Simulation summary

formula  system  functional  remark  result
amorphous InGaZnO4  Zn atom (neighbours O at 1.84, 1.87 and 1.96 Å; nearest metal Ga at 3.05 Å; 2.42 Å from the defect) at an O vacancy (charge +2; the missing O was bonded to 2 In and 1 Zn; nearest metals In at 1.9 Å, In at 2.3 Å, Zn at 2.4 Å, Ga at 3.4 Å and Ga at 3.5 Å)  r2SCAN  not checked against measurements; a learned potential made the glass; includes a lasting rearrangement of the glass; without the cell's charged background, about 0.2 eV higher per unit of positive charge; with the core hole its sign may differ  initial-state Zn 1s binding-energy shift (relative to its element's mean in the defect-free film) 0.81 eV; initial-state Zn 1s binding-energy shift (relative to the same atom without the defect) 1.23 eV
gas-phase reaction Al(C2H5)2(EtCp) → Al(C2H5)2 + EtCp  -  r²SCAN-D4//PBE0-D3(BJ)  not checked against measurements  reaction enthalpy at 298 K 312.6 kJ/mol
O$_2$ on (111)-oriented iridium with a preadsorbed MeCp density of 1.2 × 10¹⁴ cm⁻²  1.61 nm² cell  rev-vdW-DF2  -  shortest bond from adsorbate O to surface Ir 1.98 Å; O-O bond length within the adsorbate 1.43 Å
scandium-doped wurtzite GaN (16.7% of cation sites)  (0001) film at +2% biaxial strain, one quasi-random Ga40Sc8N48 cell, uniform polarization reversal through the layered hexagonal structure  r²SCAN+rVV10  this method missed its lab check; real films switch at far lower fields  intrinsic coercive field from the path's steepest slope (forward) 28.1 MV/cm; intrinsic coercive field from the path's steepest slope (backward) 28.3 MV/cm
Ru(0001) with 1 ML of H in fcc sites  C atom (in CHF2; bonded to H and 2 F, and to Ru of the surface) of reacted CF2 (turned into CHF2 (with H from the slab, on Ru)), coverage 0.99 per nm²  PBEsol ΔSCF on r²SCAN+rVV10 geometries  its lab check passed, but had no case like this; other products may be lower  core-level C 1s binding energy (from the Fermi level, calibrated to one measured line) 287.18 eV
post-reactive complex in the gas-phase abstraction reaction of AlH(CH$_3$)$_2$ with NH$_2$ to give AlH(CH$_2$)(CH$_3$) and NH$_3$  doublet  PW6B95-D3(BJ)//ωB97X-D3(BJ)  not checked against measurements  enthalpy at 298 K relative to the separated reactants -131.2 kJ/mol
amorphous SiO$_2$ bearing 4.1 OH groups per square nanometer  W atom (in F5W; bonded to 5 F, and to O of the surface) of reacted WF6 (split into F5W (on O) and F (on Si)), coverage 0.69 per nm²  r²SCAN+rVV10  one small patch, and a learned potential made the glass; the surface is metastable, as it has a lower form; other products may be lower  shortest bond length W-F 1.83 Å; longest bond length W-F 1.88 Å; bond length W-O (to the surface) 1.85 Å; height above the adsorbate-free surface's top heavy atom 0.9 Å
bare Cu(111)  one impact of a neutral 5 eV H atom, incident along the normal, aimed at a point 0.1 Å from the highest Cu atom, on a line that passes 0.10 Å from Cu at the top and 1.36 Å from Cu 2.1 Å below the top, slab at 0 K, at the moment of the greatest force on the projectile  r2SCAN  not checked against measurements; one trajectory, not a mean; leaves out the loss to the electrons, which may be larger  potential energy (relative to the slab at rest and the projectile far away) 4.73 eV
wurtzite AlN with oxygen substituted on 6.25% of anion sites and a compensating cation-vacancy concentration of 2.08% of cation sites  (0001) film at -3% biaxial strain, Al47N45O3 cell, single domain  r2SCAN  the same calculation in r2SCAN+rVV10 missed its lab check  piezoelectric constant d33,f of a clamped film (along its normal) 2.13 pm/V
free pair of neutral ruthenium and gold atoms  lowest electronic state found, head-on collision, by centre-of-mass energy  scalar-relativistic PBE0  not checked against measurements  distance of closest approach (at 1000 eV) 0.738 Å; distance of closest approach (at 3000 eV) 0.541 Å
amorphous multicomponent oxide with In, Ga and Zn cations in a mole ratio of 1:3:2  In atom (bonded to 5 O; 4.00 Å from the defect) at an O vacancy holding one H (charge +1; as H on metal; the missing O was bonded to 2 In, 1 Ga and 1 Zn; nearest metals Ga at 1.7 Å, In at 2.1 Å, In at 2.6 Å, Zn at 2.6 Å and Ga at 3.7 Å)  r2SCAN  not checked against measurements; a learned potential made the glass; without the cell's charged background, about 0.2 eV higher per unit of positive charge; with the core hole its sign may differ  initial-state In 1s binding-energy shift (relative to its element's mean in the defect-free film) 0.32 eV; initial-state In 1s binding-energy shift (relative to the same atom without the defect) 0.01 eV
elementary step *CH$_3$NH → *CH$_3$N + *H on the Si/Ti-terminated (131) facet of TiSi$_2$ (C54 structure, a < b < c)  -  rev-vdW-DF2  not checked against measurements  reaction energy (each species adsorbed separately) -0.41 eV